Simulation summary

Q: What does DFT (PBE) give for FeNiTe2 (P-3m1) (-4.5% biaxial strain in the (10-10) plane)?
A: The theoretical band gap Eg is 0.0 eV.